Simulation summary

Crystal & Space group & System & Method & Remark & Smallest-magnitude principal value of the ²⁷Al hyperfine tensor [MHz] & Intermediate-magnitude principal component of A(²⁷Al) [MHz] & Largest-magnitude principal component of A(²⁷Al) [MHz] \\
\hline
α-alumina & R-3c & Ga-on-Al substitution neighboring a Zr-on-Al substitution, charge 0, spin 1/2, about C1 symmetry, nucleus: Al with 6 O at 1.80 to 2.00 Å, 3.25 Å from the atom with the most spin & HSE06 & this charge is never the stable one; the isotropic part lacks core polarization & 13.6 & 14.6 & 16.5 \\
wurtzite aluminum nitride & P6$_3$mc & O-on-N substitution neighboring a Sc-on-Al substitution, charge 0, spin 1/2, about C1 symmetry, nucleus: Al with 4 N at 1.87 to 1.90 Å, 5.31 Å from the atom with the most spin & HSE06 & the isotropic part lacks core polarization & 26.2 & 26.4 & 31.2 \\